{"compound": "Mn3Pb intermetallic", "space_group": "P6_3/mmc", "system": "pressure: 2 GPa", "method": "PBEsol+DMFT", "largest paramagnetic-state d-shell local moment at long times [μB]": 3.612, "instantaneous d-shell moment (maximum over sites) [μB]": 3.740}
{"compound": "Ba2FeTaO6", "space_group": "P4/mmm", "method": "PBEsol+DMFT", "remark": "not the ground state", "largest paramagnetic-state d-shell local moment at long times [μB]": 4.646, "instantaneous d-shell moment (maximum over sites) [μB]": 4.681}